Computed values

Task: estimate the DFT (r2SCAN) result for Pt7BiSb2 (space group I4/mmm).
Answer: reflectivity for light of wavelength 450 nm 56 %, reflectivity for light of wavelength 550 nm 62 %, reflectivity for light of wavelength 633 nm 60 % and reflectivity for light of wavelength 650 nm 61 %

Task: estimate the DFT (r2SCAN) result for La2CuN2F2 (space group I4/mmm).
Answer: reflectivity for light of wavelength 450 nm 13 %, reflectivity for light of wavelength 550 nm 12 %, reflectivity for light of wavelength 633 nm 20 % and reflectivity for light of wavelength 650 nm 22 %

Task: estimate the DFT (r2SCAN) result for PdPt2B (space group Pnma).
Answer: reflectivity for light of wavelength 450 nm 51 %, reflectivity for light of wavelength 550 nm 55 %, reflectivity for light of wavelength 633 nm 59 % and reflectivity for light of wavelength 650 nm 60 %

Q: What does DFT (r2SCAN) give for Ta4Mo (space group I4/m)?
A: The reflectivity for light of wavelength 450 nm is 48 %, the reflectivity for light of wavelength 550 nm is 50 %, the reflectivity for light of wavelength 633 nm is 51 % and the reflectivity for light of wavelength 650 nm is 52 %.

Q: What does DFT (r2SCAN) give for La3ScIr8 (space group R3m)?
A: The reflectivity for light of wavelength 450 nm is 64 %, the reflectivity for light of wavelength 550 nm is 64 %, the reflectivity for light of wavelength 633 nm is 70 % and the reflectivity for light of wavelength 650 nm is 70 %.

Q: What does DFT (r2SCAN) give for Ba2Pd3Ga4Ge (space group P-4m2)?
A: The reflectivity for light of wavelength 450 nm is 50 %, the reflectivity for light of wavelength 550 nm is 64 %, the reflectivity for light of wavelength 633 nm is 67 % and the reflectivity for light of wavelength 650 nm is 67 %.

Q: What does DFT (r2SCAN) give for Ba3Ag2In3 (space group C2/m)?
A: The reflectivity for light of wavelength 450 nm is 46 %, the reflectivity for light of wavelength 550 nm is 56 %, the reflectivity for light of wavelength 633 nm is 60 % and the reflectivity for light of wavelength 650 nm is 61 %.

Task: estimate the DFT (r2SCAN) result for Mg2Pd2Al3 (space group C2/m).
Answer: reflectivity for light of wavelength 450 nm 59 %, reflectivity for light of wavelength 550 nm 61 %, reflectivity for light of wavelength 633 nm 61 % and reflectivity for light of wavelength 650 nm 60 %

Task: estimate the DFT (r2SCAN) result for LaAuZnGe2 (space group I-4m2).
Answer: reflectivity for light of wavelength 450 nm 54 %, reflectivity for light of wavelength 550 nm 52 %, reflectivity for light of wavelength 633 nm 53 % and reflectivity for light of wavelength 650 nm 53 %

Q: What does r2SCAN+rVV10 give for PtGeTe4 (space group C2/m)?
A: The reflectivity for light of wavelength 450 nm is 63 %, the reflectivity for light of wavelength 550 nm is 65 %, the reflectivity for light of wavelength 633 nm is 66 % and the reflectivity for light of wavelength 650 nm is 65 %.

Q: What does DFT (r2SCAN) give for Y2Zn (space group Pnma)?
A: The reflectivity for light of wavelength 450 nm is 48 %, the reflectivity for light of wavelength 550 nm is 54 %, the reflectivity for light of wavelength 633 nm is 57 % and the reflectivity for light of wavelength 650 nm is 58 %.

Q: What does DFT (r2SCAN) give for Ca2Ir2In3Al (space group Cm)?
A: The reflectivity for light of wavelength 450 nm is 46 %, the reflectivity for light of wavelength 550 nm is 50 %, the reflectivity for light of wavelength 633 nm is 51 % and the reflectivity for light of wavelength 650 nm is 52 %.